Calculated properties

Crystal  System  Method  Remark  ΔE_f, charge state +2 [eV]
Zn interstitial near the amorphous HfO2/amorphous In3GaZn2O8 interface  2.9 Å into the amorphous HfO2 from interface 2, bonded to 5 O at charge +2, Fermi level at the VBM of amorphous In3GaZn2O8, against hcp Zn  DFT-HSE06  one site in one model; a hybrid's energy for a metal is a doubtful reference; not checked against measurements  -5.23